formula; space group; method; lowest optical phonon frequency at Γ (imaginary shown as negative) [1/cm]
1T-PdS2; P-3m1; rVV10; 224.9